DFT results

* sellaite (MgF2), substitutional bismuth impurity at the magnesium site, 1/8 substitution: revPBE0 (remark: doubtful: differences from other cells or methods may come from unequal k-meshes, smearings or other settings) largest spin moment on one atom 0.465 μB
* monoclinic AgSbS3 in C2/m, No. 12: r2SCAN+D3(BJ) calculated band gap 0.00 eV
* tetragonal MgCu5Ga2 intermetallic in P4/mmm, No. 123, neutral oxygen at an interstitial site, 32 atoms/cell: r2SCAN largest shift of a host atom 0.484 Å
* monoclinic strontium bismuth arsenide SrBiAs in C2/c, No. 15, substitutional potassium impurity at the strontium site, 1/10 substitution: r2SCAN substitution energy 1.58 eV
* La4Zn3Ga in R-3m: r2SCAN+SOC (remark: doubtful: it includes the strain energy of another functional's geometry) energy of formation -0.41 eV per atom
* trigonal MoSeTe in P-3m1, No. 164, neutral tellurium-site vacancy (site 2 of 2), 36-site supercell, all Δμ = 0 relative to the elemental phases: LDA (remark: doubtful: it includes the strain energy of another functional's geometry) defect formation energy 2.52 eV
* orthorhombic WRh3 intermetallic in Pmmn, No. 59, (001) surface plane, film 4.7 angstroms in thickness: r2SCAN+D3(BJ)+SOC work function 4.99 eV
* hexagonal YAu2In intermetallic in P63/mmc, No. 194, (10-10) surface plane, film 12.2 angstroms in thickness: SOGGA (remark: doubtful: it includes the strain energy of another functional's geometry) surface energy 1.49 J/m²